Simulation summary

According to GFN1-xTB (tight binding), monoclinic ordered WSe1.5S0.5 [Cm, no. 8] has a highest zone-center phonon frequency of the computed cell of 396.8 cm-1 and a mixing energy relative to WS2 and WSe2 in the R3m structure of -11.94 meV atom⁻¹.
At the PET-OMAD-S (machine-learned potential) level, a neutral As vacancy (site 1 of 4) in InGa5P2As4 [Pm] (24-atom cell, from the pure elements) shows a formation energy of 2.6 eV.
According to DFT (PBE), Y3LuO6 [Cm] has a ρ of 6.618 g/cm^3, a mean nearest-neighbour (NN) spacing of 2.249 Å, an a of 13.30 Å, a unit cell dimension b of 3.649 Å, a unit-cell parameter c of 6.303 Å and a lattice angle β of the conventional cell of 118.1 degrees.
According to DFT (PBEsol), γ-molybdenum monocarbide has a near-Fermi-level density of states (DOS, window half-width ≈ 0.2 eV) of 0.211 states/eV per atom and a mean carrier speed at the Fermi energy of 5.675 10⁵ m/s.